Compound & Space group & System & Method & Remark & Result \\
\hline
C14H20CoCuN4O12 & P-1 & (10-2) surface, ending in half a plane of H2O2 over H & r²SCAN+rVV10 & - & outer atoms move out from slab middle (H) -0.09 Å; outer atoms move out from slab middle (O) -0.06 Å \\
(011)-oriented BaLaAuTe2S surface & Cmcm, No. 63 & outermost layer Au, subsurface Te & r²SCAN+rVV10 & - & surface energy 0.53 J/m2 \\
Ti3RuO8 & Immm & (001) surface, ending in 2 O over Ti3RuO4 & r2SCAN & - & work function 5.91 eV \\
K2AgSb & Cmcm & interstitial H, in the growth that favours it most & r²SCAN+rVV10 with HSE06 band edges & further charges may be stable & formation energy with Fermi level in mid gap 1.46 eV \\
In2GaF5 & C2/c & Sn on Ga's site & r²SCAN+rVV10 with HSE06 band edges & - & transition level above valence band (+1/0) 1.28 eV; transition level below conduction band (+1/0) 1.63 eV; transition level above valence band (0/-1) 1.32 eV; transition level below conduction band (0/-1) 1.59 eV \\
(110)-oriented Ag2Al2Se3S surface & C2, No. 5 & outermost layer Ag, subsurface Se, from the bulk band edges & HSE06 & - & ionization energy 6.24 eV \\
(11-20)-oriented AuGaO2 surface & R-3m, No. 166 & outermost layer AuGaO2, subsurface AuGaO2 & r2SCAN & - & outer atoms move out from slab middle (Au) 0.01 Å; outer atoms move out from slab middle (Ga) -0.20 Å; outer atoms move out from slab middle (O) 0.02 Å \\
In3.833Sc2.167WO12 & R-3, No. 148 & random mixed crystal & HSE06 & - & calculated band gap 4.35 eV \\